According to HSE06 (relaxed in HSE06), (N2)_i in a-InGaO (In:Ga = 2:1) (mean over sites beside voids) (remark: a learned potential made the glass; not checked against measurements; a lower hop is often missed; one hop doesn't show how mobile it is) has a lowest single-hop migration barrier of N2 in charge state 0 of 2.17 eV. According to DD-PBE0, F on O's site in amorphous InGaZnO4 of low density (5.53 g/cm³) (mean over sites) (remark: a learned potential made the glass; not checked against measurements; a lower hop is often missed; one hop doesn't show how mobile it is; the sites that gave a value needn't be typical) has a lowest single-hop migration barrier of F, charge +1 of 1.48 eV. At the DD-PBE0 level, oxygen vacancy in amorphous In–Ga–O (In:Ga = 1:5) (mean over sites) (remark: a learned potential made the glass; not checked against measurements) shows a lowest single-hop migration barrier of the vacancy in charge state +2 of 0.80 eV. At the HSE06 (relaxed in HSE06) level, (N2)_i in a-InZnO (In:Zn = 1:2) (mean over sites beside voids) (remark: a learned potential made the glass; not checked against measurements; a lower hop is often missed; one hop doesn't show how mobile it is) shows a lowest single-hop migration barrier of N2 in charge state 0 of 1.69 eV. At the HSE06 (relaxed in HSE06) level, V_O + H, one H captured by an O vacancy, in amorphous InGaSnZnO (In:Ga:Sn:Zn = 2:1:1:2) (mean over sites) (remark: a learned potential made the glass; not checked against measurements) shows a ΔE‡ of the lowest-barrier H hop among metals, defect charge +1 of 1.51 eV. At the DD-PBE0 level, one H atom captured in an O vacancy in a-InWZnO_x (In:W:Zn = 3:1:2) (mean over sites) (remark: a learned potential made the glass; not checked against measurements) shows a ΔE‡ of the lowest-barrier hop from H on metal to hydroxyl, defect charge +1 of 1.09 eV and a ΔE‡ of the lowest-barrier H hop among metals, defect charge +1 of 1.28 eV. According to HSE06 hybrid DFT, F_i in a-Ga2O3 (mean over sites) (remark: a learned potential made the glass; not checked against measurements; a lower hop is often missed; one hop doesn't show how mobile it is) has a lowest single-hop migration barrier of F, charge -1 of 0.98 eV. At the HSE06 hybrid DFT level, oxygen vacancy (V_O) in a-SnO2 (mean over 3 sites with 2 Sn around the O site) (remark: a learned potential made the glass; not checked against measurements) shows a lowest single-hop migration barrier of the vacancy in charge state +2 of 1.11 eV. At the HSE06 hybrid DFT level, the F dopant at the O site of amorphous Ga-Zn-O with cation ratio Ga:Zn = 1:2 (mean over 4 sites with 1 Ga + 2 Zn around the defect's anion) (remark: a learned potential made the glass; not checked against measurements; a lower hop is often missed; one hop doesn't show how mobile it is; the sites that gave a value needn't be typical) shows a lowest single-hop migration barrier of F, charge +1 of 1.95 eV. At the HSE06 hybrid DFT level, fluorine incorporated in place of oxygen in an amorphous oxide of In, Ga and Zn in the atomic ratio 5:1:3 (mean over sites) (remark: a learned potential made the glass; not checked against measurements; a lower hop is often missed; one hop doesn't show how mobile it is) shows a lowest single-hop migration barrier of F, charge +1 of 1.47 eV.